Simulation summary

surface-bound CO on the (100) facet of iridium, 1.19 nm² cell | RPBE//rev-vdW-DF2 (remark: the surface itself rearranges; a forced packing, past saturation) | mean adsorption energy per adsorbate (negative if bound) (18.5 per nm²) 0.05 eV
an adlayer of cod on Al/Cu-terminated η2-CuAl(001) (axes b < c < a), 1.23 nm² cell, cod: 1,5-cyclooctadiene | rev-vdW-DF2 (remark: not checked against measurements) | mean adsorption energy per adsorbate (negative if bound) (0.8 per nm²) -1.39 eV | mean adsorption energy per adsorbate (negative if bound) (1.6 per nm²) -1.38 eV | mean adsorption energy per adsorbate (negative if bound) (2.4 per nm²) -1.32 eV
an adlayer of tmeda on Al-terminated NiAl(100), 1.49 nm² cell, tmeda: tetramethylethylenediamine | rev-vdW-DF2 (remark: not checked against measurements; at best metastable in rev-vdW-DF2; a forced packing, past saturation) | mean adsorption energy per adsorbate (negative if bound) (3.3 per nm²) -0.78 eV
AlCl-covered Al-terminated Ni2Al3(10-11), 1.21 nm² cell | r2SCAN+rVV10//rev-vdW-DF2 (remark: not checked against measurements; lies above a mixture of thinner and denser layers in rev-vdW-DF2) | mean adsorption energy per adsorbate (negative if bound) (4.1 per nm²) -2.50 eV